DFT results

crystal	system	theory	remark	transition level above valence band of amorphous InGa3Zn2O8 (+5/+4) [eV]	transition level above valence band of amorphous InGa3Zn2O8 (+4/+1) [eV]
O-site N near the a-Al2O3/a-InGa3Zn2O8 interface	0.7 Å from interface 1 in a-Al2O3, coordinated by 3 Al	TASK	one site in one model; the glass itself may hold the carrier; includes a wider rearrangement of the stack; not converged with the cell's size; an unsure charge correction; the same calculation in HSE06 missed its lab check	0.50	0.19